| Formula | Symmetry | Case | lab value | Functional | Computed band gap [eV] |
|---|---|---|---|---|---|
| B1 Ti1 | Pnma | +3% [100] uniaxial strain | unstrained B1 Ti1 (Pnma): band gap 0 eV (a metal, no gap) | AM05 | 0.00 |